DFT results

YAG (Y$_{3}$Al$_{5}$O$_{12}$), Zr replacing Y (Zr$_\text{Y}$), 1/12 substitution; TM (remark: doubtful: it includes the strain energy of another functional's geometry); substitutional energy: 2.11 eV
tetragonal MnPd$_{6}$In (P4/mmm), Tl replacing In (Tl$_\text{In}$), 1/4 substitution; rMS-RPBEl (remark: doubtful: it includes the strain energy of another functional's geometry); substitutional energy: 1.04 eV
Mo6BiSe8 (R-3), Br substituting for Se (4-fold site), 1 in 16; PBEsol; substitutional energy: 0.15 eV
trirutile-type MgBi$_{2}$O$_{6}$, Mn replacing Bi (Mn$_\text{Bi}$), 1/8 substitution; HSE06; substitutional energy: 0.11 eV
Al2PSb (I-42d), Sn substituting for Sb, 1 in 16; rev-vdW-DF2 (remark: doubtful: it includes the strain energy of another functional's geometry); substitutional energy: 1.42 eV
ZrS (I41md), Ti substituting for Zr, 1 in 18; r2SCAN; substitutional energy: 0.63 eV
SbFeO2F2 (C2/c), Hf substituting for Sb, 1 in 6; vdW-DF2 (remark: doubtful: it includes the strain energy of another functional's geometry); substitutional energy: -5.40 eV
trigonal NbTi$_{2}$SiC$_{4}$ (P3m1), Ge replacing C (Ge$_\text{C}$) (next to 3 Si and 1 Ti), 1/16 substitution; r²SCAN+SOC (remark: doubtful: it includes the strain energy of another functional's geometry); substitutional energy: 1.59 eV
trigonal ordered Sn$_{0.75}$Ge$_{0.25}$S$_{0.25}$Se$_{1.75}$ (P3m1), As replacing Se (As$_\text{Se}$) (site 6 of 7), 1/21 substitution; PBEsol+D3(BJ) (remark: doubtful: it includes the strain energy of another functional's geometry); substitutional energy: 1.59 eV
orthorhombic Ag$_{3}$AsS$_{4}$ (Pmn2$_{1}$), Te replacing S (Te$_\text{S}$) (site 1 of 3), 1/16 substitution; MACE-MPA-0 (machine-learned potential); substitutional energy: 0.34 eV
L12 Ni$_{3}$Sn, Zr replacing Sn (Zr$_\text{Sn}$), 1/8 substitution; HSE06 (remark: doubtful: it includes the strain energy of another functional's geometry); substitutional energy: -1.09 eV
monoclinic PdCuP$_{2}$O$_{7}$ (C2), F replacing O (F$_\text{O}$) (site 3 of 4), 1/21 substitution; SevenNet-0 (machine-learned potential) (remark: not the ground state; doubtful: it relaxed to a cell whose proportions differ from the given one's by over 8%); substitutional energy: -0.77 eV
rhombohedral ordered HgS$_{0.25}$Te$_{0.75}$ (R3m), In replacing Hg (In$_\text{Hg}$) (site 4 of 4), 1/16 substitution; HSE06 (remark: doubtful: it includes the strain energy of another functional's geometry); substitutional energy: -0.47 eV
monoclinic Mo$_{3}$S$_{2}$SeTe$_{3}$ (Cm), In replacing Mo (In$_\text{Mo}$) (next to 1 S, 2 Se and 3 Te), 1/15 substitution; PET-OMat-S (machine-learned potential) (remark: doubtful: it includes the strain energy of another functional's geometry); substitutional energy: 3.29 eV
trigonal InAl$_{2}$ (P$\bar{3}$m1), Ga replacing Al (Ga$_\text{Al}$), 1/18 substitution; AM05 (remark: doubtful: it includes the strain energy of another functional's geometry); substitutional energy: -0.10 eV
scheelite-type LuVO$_{4}$ (I4$_{1}$/a), Sr replacing Lu (Sr$_\text{Lu}$), 1/4 substitution; HSE06 (remark: doubtful: it includes the strain energy of another functional's geometry); substitutional energy: 4.82 eV
ordered Zr$_{0.75}$Ti$_{0.25}$Te$_{2}$, Bi replacing Te (Bi$_\text{Te}$) (next to 1 Ti and 2 Zr) in a sheet, 1/24 substitution; PBEsol (remark: doubtful); substitutional energy: 1.40 eV
Zr3Nb2Ge3 (P63/mcm), Sn substituting for Ge, 1 in 12; PET-MAD-S 1.6 (machine-learned potential); substitutional energy: 0.95 eV
tetragonal ordered HgS$_{0.4}$Te$_{0.6}$ (I$\bar{4}$m2), As replacing S (As$_\text{S}$), 1/10 substitution; optB86b-vdW (remark: doubtful: it includes the strain energy of another functional's geometry); substitutional energy: 1.01 eV
orthorhombic ordered Hf$_{0.5}$Zr$_{0.5}$Si (Amm2), As replacing Si (As$_\text{Si}$) (next to 4 Hf, 2 Si and 3 Zr), 1/12 substitution; SevenNet-l3i5 (machine-learned potential); substitutional energy: 0.24 eV
EuBi2O4Cl (P4/mmm), Se substituting for Cl, 1 in 4; r2SCAN (remark: doubtful: it includes the strain energy of another functional's geometry); substitutional energy: 2.82 eV
cubic Cu$_{3}$AsS$_{4}$ (P$\bar{4}$3m), Ag replacing As (Ag$_\text{As}$), 1/4 substitution; HSE06 (remark: doubtful: it includes the strain energy of another functional's geometry); substitutional energy: 2.10 eV
monoclinic BaLaF$_{5}$ (C2/c), Y replacing Ba (Y$_\text{Ba}$), 1/6 substitution; HSE06 (remark: doubtful: it includes the strain energy of another functional's geometry); substitutional energy: 3.19 eV
rhombohedral ordered In$_{0.8}$Al$_{0.2}$As$_{0.6}$Sb$_{0.4}$ (R3m), Se replacing Sb (Se$_\text{Sb}$) (next to 4 In), 1/8 substitution; r²SCAN+D3(BJ); substitutional energy: -0.45 eV
trigonal silver fulminate (AgNCO) (R$\bar{3}$), Ge replacing C (Ge$_\text{C}$), 1/6 substitution; HSE06 (remark: doubtful: the cell isn't fully relaxed); substitutional energy: 0.91 eV
monoclinic Sb$_{2}$AsS$_{2}$ (C2/m), Pb replacing As (Pb$_\text{As}$), 1/6 substitution; r²SCAN+D3(BJ); substitutional energy: 0.93 eV
tetragonal TiNb$_{3}$C$_{2}$N$_{2}$ (I4/mmm), Hf replacing Nb (Hf$_\text{Nb}$) (next to 2 C and 4 N), 1/12 substitution; r²SCAN+SOC (remark: doubtful: it includes the strain energy of another functional's geometry); substitutional energy: -1.43 eV
YAu2 (I4/mmm), Cd substituting for Au, 1 in 18; HSE06; substitutional energy: 0.81 eV
orthorhombic Ca$_{2}$PtO$_{4}$ (Pbam), S replacing O (S$_\text{O}$) (next to 2 Pt), 1/16 substitution; LDA (remark: doubtful: it includes the strain energy of another functional's geometry); substitutional energy: 2.08 eV
cubic Ag$_{4}$InBi (F$\bar{4}$3m), Sn replacing In (Sn$_\text{In}$), 1/4 substitution; mBEEF (remark: doubtful); substitutional energy: -0.03 eV
tetragonal Hf$_{2}$CrSi$_{2}$ (P4/mbm), Ti replacing Cr (Ti$_\text{Cr}$), 1/6 substitution; PET-OMat-S (machine-learned potential); substitutional energy: -0.67 eV
orthorhombic TaW$_{3}$Mo$_{4}$ (Pmmm), vanadium replacing W (site 2 of 2), 1/12 substitution; rev-vdW-DF2 (remark: doubtful: it includes the strain energy of another functional's geometry); substitutional energy: -0.24 eV